## Ag<sub>5</sub>Pb<sub>2</sub>O<sub>6</sub> (space group P-31m), neutral Ag vacancy (3-fold site), calculated in a cell of 26 atoms
TPSS results
DOS near E<sub>F</sub> (about ±0.4 eV): 0.087 states/eV per atom